DFT results

Ga4PN3 (P-43m), neutral P vacancy, 64-atom cell, from the pure elements by MACE-MPA-0 (machine-learned potential) -> defect formation energy 1.37 eV
Ga5AlN4As2 (P3m1, No. 156), V_As^0 (next to 3 Al and 1 Ga), 36-atom supercell, elemental reference states by DFT (PBEsol) -> defect formation energy -0.89 eV
ScAlN2 (R3m, No. 160), V_Al^0, 28-atom supercell, elemental reference states by r2SCAN meta-GGA -> defect formation energy 8.48 eV
MoTaTe4 (P-6m2, No. 187), Mo_Ta^0, 24-atom supercell, elemental reference states by revPBE (remark: doubtful: it includes the strain energy of another functional's geometry) -> defect formation energy 0.03 eV
calcite-type GaBO3 (R-3c, No. 167), V_Ga^0, 40-atom supercell, elemental reference states by DFT-LDA (remark: doubtful: it includes the strain energy of another functional's geometry) -> defect formation energy 10.59 eV
Li2Mo6P3Cl3 (Pm, No. 6), V_Mo^0 (site 2 of 6), 28-atom supercell, elemental reference states by PET-OMat-S+D3(BJ) (machine-learned potential) -> defect formation energy 1.13 eV
CsLuS2 (P63/mmc), neutral Lu vacancy, 32-atom cell, from the pure elements by MACE-MPA-0 (machine-learned potential) -> defect formation energy 8.92 eV
lautite (CuAsS), V_S^0, 24-atom supercell, elemental reference states by r2SCAN meta-GGA -> defect formation energy 2.02 eV
Nb2WCN2 (P3m1, No. 156), N_C^0, 24-atom supercell, elemental reference states by DFT (PBEsol) -> defect formation energy -1.17 eV
Bi2Sb2Se3Te3 (Cm, No. 8), V_Te^0 (site 3 of 3), 30-atom supercell, elemental reference states by PBE+D3(BJ) -> defect formation energy 1.79 eV
L12 YPt3, V_Y^0, supercell of 32 atoms, under platinum-rich conditions by DFT (PBE) (remark: doubtful: it includes the strain energy of another functional's geometry) -> defect formation energy 1.11 eV
zinc-blende GaN (F-43m, No. 216), Li_i^0, supercell of 32 atoms, under nitrogen-rich conditions by SevenNet-0 (machine-learned potential) -> defect formation energy 1.09 eV
MgZnO2 (P3m1, No. 156), V_Zn^0 (site 2 of 2), 32-atom supercell, elemental reference states by WC (remark: doubtful: it includes the strain energy of another functional's geometry) -> defect formation energy 5.68 eV
ZrHfCN (R3m, No. 160), V_C^0, 28-atom supercell, elemental reference states by MACE-MPA-0 (machine-learned potential) -> defect formation energy 1.95 eV
GaAl4P3As2 (Cm), neutral As vacancy (next to 1 Al and 3 Ga), 30-atom cell, from the pure elements by DFT (PBEsol) -> defect formation energy 3.25 eV
ZrTi3O8 (C222, No. 21), V_O^0 (site 2 of 3), 36-atom supercell, elemental reference states by r2SCAN meta-GGA (remark: doubtful: it includes the strain energy of another functional's geometry) -> defect formation energy 5.73 eV
MgScGaO4 (Imma, No. 74), V_Mg^0, 28-atom supercell, elemental reference states by vdW-DF2 (remark: doubtful: it includes the strain energy of another functional's geometry) -> defect formation energy 9.30 eV
Na2NBr (P-6m2, No. 187), He_i^0, 32-atom supercell, elemental reference states by AM05 (remark: doubtful: it includes the strain energy of another functional's geometry) -> defect formation energy 0.39 eV
ZrCuSiP (P4/nmm, No. 129), V_Si^0, 32-atom supercell, elemental reference states by DFT (PBEsol) -> defect formation energy 2.11 eV
15R-SiC, V_Si^0 (site 2 of 5), supercell of 70 atoms, under silicon-rich conditions by SevenNet-l3i5 (machine-learned potential) -> defect formation energy 6.32 eV
P4S3Se3 (Cm, No. 8), V_S^0 (2-fold site), 30-atom supercell, elemental reference states by PBE+D3(BJ) -> defect formation energy 1.80 eV
Sb4Te5Se (P1, No. 1), H_i^0, 30-atom supercell, elemental reference states by DFT (PBEsol) -> defect formation energy 0.84 eV
CaZn2P2 (P-3m1), neutral Zn vacancy, 30-atom cell, from the pure elements by revPBE+D3 (remark: doubtful: it includes the strain energy of another functional's geometry) -> defect formation energy 2.55 eV
MgSc2Ga2 (P4/mbm), neutral Ga interstitial, 30-atom cell, from the pure elements by DFT (PBEsol) -> defect formation energy 0.48 eV